Computed values

r²SCAN run on YNi2Zn2 (I4/mmm, no. 139) finished: mean Bader charge on yttrium atoms = 1.75 e, mean Bader charge on nickel atoms = -0.64 e, mean Bader charge on zinc atoms = -0.23 e
r2SCAN + spin-orbit coupling run on Cs2Ba2TeO6 (C2/m, no. 12) finished: SOC-induced valence-band spin splitting = 0.00 meV, valence-band spin-splitting constant = 0.00 eV Å, spin splitting Δ_CB = 0.00 meV, spin-splitting coefficient α for conduction electrons = 0.00 eV Å
r2SCAN+U run on BaBiCr2O8 (C2/m) finished: closest Cr–O contact distance = 1.62 angstrom, closest Bi–O contact distance = 2.30 angstrom, closest Ba–O contact distance = 2.79 angstrom
r2SCAN+rVV10 run on Fr2NiSe2 (Immm) finished: E above hull = 45 meV/atom, crystal density = 6.97 g cm⁻³, energy of formation including the spin-orbit interaction = -0.903 eV/atom